Calculated properties

* VPdPt in Pmmn, periodic 2/2 multilayer: r²SCAN volume 14.3 Å³ per atom